DFT results

formula, symmetry, system, method, remark, result
one As atom replacing one Al atom 4.0 Å under the Al-terminated (110) face of Al₃Ti, -, -, BEEF-vdW on rescaled rev-vdW-DF2 geometries, the same calculation in rev-vdW-DF2 missed its lab check on pure metals, "reaction energy of As-for-Al substitution by AsH₃ gas, with 3/2 H₂(g) and solid Al as by-products -0.94 eV"
the gas-phase ligand exchange WOCl4 + Al(N(CH3)2)3 → WO(N(CH3)2)Cl3 + Al(N(CH3)2)2Cl, -, -, transition-state theory with Eckart tunneling on PBE0-D3(BJ)//ωB97X-D3(BJ), "not checked against measurements; in ωB97M-V at 300 °C it's limited by collisions, so only an upper bound; overstated, as the saddle lies below the reactants", log₁₀[k∞(100 °C)/(cm³ molec⁻¹ s⁻¹)] -9.7; log₁₀[k∞(200 °C)/(cm³ molec⁻¹ s⁻¹)] -9.6; log₁₀[k∞(300 °C)/(cm³ molec⁻¹ s⁻¹)] -9.6; log₁₀[k∞(400 °C)/(cm³ molec⁻¹ s⁻¹)] -9.6
clean m-HfO₂(1̄11), -, "ligand transfer O* + COF2 → O-COF* + F*, which hands F to a top Hf atom (originally bonded to 6 O), simulation cell with a 1.31 nm² cross-section parallel to the surface", r²SCAN+rVV10, -, equilibrium length of the newly formed F-Hf bond in the optimized product structure 1.93 Å; equilibrium length of the newly formed C-O bond in the optimized product structure 1.27 Å
diamond cubic Si, Fd3̄m, "As interstitial defect (Asᵢ), charge state +1", r²SCAN, such values missed their lab check; one k-point can split like atoms by about 0.3 eV; the frozen core may make Si's shifts 10 to 20% too large, "initial-state Si 2p core-level shift ΔEB with respect to the perfect crystal for the atom at 2.2 Å from the defect centre 1.03 eV; mean initial-state Si 2p binding energy shift of 2 atoms at 2.4 Å from the defect centre, relative to the pristine crystal 0.67 eV; mean initial-state Si 2p binding energy shift of 2 atoms at 2.9 Å from the defect centre, relative to the pristine crystal 0.34 eV; initial-state Si 2p core-level shift ΔEB with respect to the perfect crystal for the atom at 3.1 Å from the defect centre 0.31 eV; silicon 2p initial-state core-level shift (CLS) in binding energy with respect to the pristine crystal, for the one atom with the lower value among 2 inequivalent types 3.2 Å from the center of the defect 0.31 eV; Si 2p BE(defective) − BE(pristine), initial state only, single atom, higher-valued of 2 kinds of site at 3.2 Å from the defect centre 0.39 eV"